Computed values

At the r2SCAN level, La3PdPtGe2 [C2/c, monoclinic] shows an avg. distance from Pd to its 5 NNs of 2.755 angstrom and an avg. distance from Pt to its 5 NNs of 2.742 angstrom.